First-principles data

r²SCAN predicts that the Σ29 (520)[001] symmetric tilt grain boundary in fcc Al (remark: not checked against measurements) has a separation energy of 1.64 J/m². GGA-PBEsol predicts that the Σ17(410)[001] STGB in bcc W (remark: not checked against measurements) has a separation energy of 5.78 J/m². r²SCAN predicts that [1-210](40-43) STGB of hcp Ru (remark: not checked against measurements) has a separation energy of 4.83 J/m². r²SCAN gives the metal-to-metal interface of bcc Mo(110) with an interfacial F dose of 12.5 × 10¹⁴ at/cm² (stack given from the bottom upwards, close-packed rows aligned) (remark: this method missed its lab check; an idealized interface; a lower structure may exist) a W_sep,min of 0.90 J/m². GGA-PBEsol predicts that the Σ3 (110) twist grain boundary in L12 Al3Sc (remark: not checked against measurements; the cut leaves faces that lie above the crystal's plain ones) has a separation energy of 2.40 J/m². r²SCAN gives the twin boundary on (31-41) in WC-type TaN (remark: not checked against measurements) a separation energy of 3.37 J/m². r²SCAN predicts that the CsCl-type RhAl(110) / 8 N atoms per nm² / CsCl-type RhAl(110) junction (listed from the bottom up, close-packed rows parallel) (remark: this method missed its lab check; an idealized interface) has a W_sep,min of 2.52 J/m². RPBE gives the Σ39 (111) twist grain boundary in fcc Cu (remark: not checked against measurements) a separation energy of 1.91 J/m². r²SCAN gives the Σ11 (77-1)/(-5-57)[1-10] asymmetric tilt grain boundary in rock-salt MgO (remark: not checked against measurements) a separation energy of 2.57 J/m². GGA-PBEsol gives the Σ5 (001) twist grain boundary in fcc Ir (remark: not checked against measurements) a separation energy of 5.15 J/m². RPBE gives the Σ25(534) symmetric tilt grain boundary about the [11-2] axis in body-centered cubic tantalum (remark: not checked against measurements) a separation energy of 3.89 J/m². r²SCAN predicts that the Σ9 (221)[1-10] symmetric tilt grain boundary in fcc Au (remark: not checked against measurements) has a separation energy of 1.64 J/m².